RhBiSe (P213), +3% biaxial strain in the (111) plane by GGA-PBEsol → volume 21.3 A^3/atom